Sr10N4SeS3 (P1) (-3% biaxial strain in the (010) plane) was studied in MS0, where its mean electron mass equals 0.34 m_e.
Li3TeS3F (R3m) was studied in DFT-PBEsol, where its mean electron mass equals 0.42 m_e.
Within DFT-PBEsol, Ba2YBiO2Te3 (Cm) is found to have a mean electron mass of 0.66 m_e.
CdMnSe2 (Cm) (-1.6% (001) biaxial strain) was studied in DFT-PBEsol, where its mean electron mass equals 0.16 m_e.